Sc<sub>2</sub>SnTe<sub>4</sub> in No. 62 by MPB, on r2SCAN+rVV10 with the gap of HSE06 (remark: the shortest wavelength that was tried) → shortest wavelength with anomalous dispersion in a waveguide 1280 nm
K<sub>2</sub>O<sub>7</sub>Pb<sub>2</sub>Ti<sub>2</sub> in No. 147 by MPB, on r2SCAN with the gap of HSE06 → shortest wavelength with anomalous dispersion in a waveguide 783 nm
AlLa<sub>5</sub>O<sub>13</sub>Si<sub>2</sub> in No. 6 by MPB, on r2SCAN with the gap of HSE06 → shortest wavelength with anomalous dispersion in a waveguide 565 nm
Bi<sub>2</sub>Ca<sub>3</sub>Te<sub>6</sub> in No. 166 by MPB, on r2SCAN with the gap of HSE06 → shortest wavelength with anomalous dispersion in a waveguide 913 nm
SeTe<sub>4</sub>Zn<sub>5</sub> in No. 82 by MPB, on r2SCAN+rVV10 with the gap of HSE06 → shortest wavelength with anomalous dispersion in a waveguide 770 nm
As<sub>2</sub>BeK<sub>4</sub> in No. 166 by MPB, on r2SCAN with the gap of HSE06 → shortest wavelength with anomalous dispersion in a waveguide 1196 nm
CaMg<sub>3</sub>O<sub>12</sub>Si<sub>4</sub> in No. 5 by MPB, on r2SCAN with the gap of HSE06 → shortest wavelength with anomalous dispersion in a waveguide 586 nm
rutile GeO2 in P42/mnm by MPB, on r2SCAN with the gap of HSE06 → shortest wavelength with anomalous dispersion in a waveguide 503 nm